Computed values

crystal & symmetry & case & theory & remark & substitutional energy [eV] \\
\hline
zinc telluride & F$\bar{4}$3m, No. 216 & point defect P$_\text{Zn}$, 1 out of 16 & SevenNet-l3i5 (machine-learned potential) & - & 1.81 \\
strontium tin oxide & Imma, No. 74 & point defect Y$_\text{Sr}$, 1 out of 6 & PET-OMat-S (machine-learned potential) & - & -1.05 \\
vanadium tantalum molybdenum sulfide V$_2$TaMoS$_8$ & P$\bar{6}$m2, No. 187 & point defect I$_\text{S}$ (site 4 of 4), 1 out of 24 & rVV10 & - & 0.67 \\
Hf-Zr-Zn-Bi compound Hf$_3$Zr$_3$ZnBi$_2$ & P31m, No. 157 & point defect P$_\text{Bi}$, 1 out of 12 & HSE & - & -1.41 \\
barium zirconium tin oxide Ba$_2$ZrSnO$_6$ & I4/mmm, No. 139 & point defect F$_\text{O}$, 1 out of 18 & r²SCAN & - & 1.30 \\
wolframite-type scandium orthoniobate & - & point defect Ag$_\text{Sc}$, 1 out of 4 & r²SCAN & - & 10.80 \\
cobalt palladium selenide Co$_4$PdSe$_8$ & I$\bar{4}$m2, No. 119 & point defect Zn$_\text{Co}$, 1 out of 8 & OFR2 & doubtful: it includes the strain energy of another functional's geometry & 0.71 \\
tantalum boride Ta$_3$B$_2$ & P4/mbm, No. 127 & point defect P$_\text{B}$, 1 out of 12 & LDA & doubtful: it includes the strain energy of another functional's geometry & -0.18 \\